Calculated properties

According to r2SCAN+rVV10 with HSE06 band edges, a gadolinium-for-calcium substitution (GdCa) in Ca<sub>3</sub>In<sub>2</sub>As<sub>4</sub> (Pnnm, No. 58) (Wyckoff 2a (0, 0, 0), at the chemical potential limit that most favors the defect) has a formation energy with the Fermi level at midgap of 0.60 eV.
According to r2SCAN+rVV10, O (Fmmm, No. 69) has an E(VB) − E(VB−1) in the spin channel of the valence-band maximum of 0.32 eV.
According to r2SCAN+rVV10, ErSb(100) [Fm-3m] covered by NbP(001) [I4<sub>1</sub>md] (remark: the work of separation and contact potential missed their lab checks) has a work of separation (WoS) of 0.92 J m⁻² and a contact potential difference Φ(NbP) − Φ(ErSb) of 0.46 eV.
According to r2SCAN+SOC, Sr<sub>2</sub>MnS<sub>2</sub>F<sub>2</sub> (P-4m2, No. 115) has an anisotropy constant K of 0.011 MJ/m³ and a magnetic anisotropy energy (MAE) of 0.0097 meV per magnetic atom.
According to r2SCAN, Ba3Au2Ga4 (C2/m) has an electric field gradient V<sub>zz</sub> at Au of 33.7 ×10²¹ V/m², an Au quadrupolar asymmetry parameter η<sub>Q</sub> of 0.36, a magnitude of e²qQ/h at the Au site of 446 MHz and a highest zero-field quadrupole resonance frequency of the Au nuclei of 228 MHz.
According to r2SCAN, MgPd<sub>3</sub>Au (C2/c, No. 15) has a magnitude of e²qQ/h at the Au site of 119 MHz and a highest zero-field quadrupole resonance frequency of the Au nuclei of 62.4 MHz.
At the GW (G₀W₀@r2SCAN) level, USb<sub>2</sub>O<sub>6</sub> (C2/m, No. 12) shows a computed bandgap energy of 2.9 eV.
At the r2SCAN level, iridium-193 Mössbauer spectra of BaMgIrGa<sub>2</sub> (P4/mmm, No. 123) shows a ΔE<sub>Q</sub>(Ir) of 0.92 mm/s, an electric field gradient V<sub>zz</sub> at Ir of 5.97 ×10²¹ V/m² and an Ir quadrupolar asymmetry parameter η<sub>Q</sub> of 0.00.
According to r2SCAN with HSE06 band edges, the barium self-interstitial (Ba<sub>i</sub>) in Ba<sub>4</sub>Ti<sub>3</sub>O<sub>10</sub> (Fmm2, No. 42) (optimal growth conditions for forming the defect) (remark: further charges may be stable) has an energy of formation for net charge +2 with the electron chemical potential at the VBM of -1.35 eV.
At the r2SCAN level, Sr<sub>2</sub>CaAu (Pnma, No. 62) shows an electric field gradient V<sub>zz</sub> at Au of -13.1 ×10²¹ V/m², an Au quadrupolar asymmetry parameter η<sub>Q</sub> of 0.76, a magnitude of e²qQ/h at the Au site of 173 MHz and a highest zero-field quadrupole resonance frequency of the Au nuclei of 94.5 MHz.
At the r2SCAN+rVV10 level, Ba<sub>2</sub>CuZn (P6<sub>3</sub>/mmc, No. 194) shows a DOS(E<sub>F</sub>) of 0.66 per eV per atom and a Sommerfeld constant without mass enhancement of 6.20 mJ/(mol K²).
At the r2SCAN+rVV10 level, GeO<sub>2</sub>(10-10) [P3<sub>1</sub>21] covered by Hf(10-11) [P6<sub>3</sub>/mmc] (remark: this method failed a lab check: work of separation) shows a work of separation (WoS) of 4.09 J m⁻².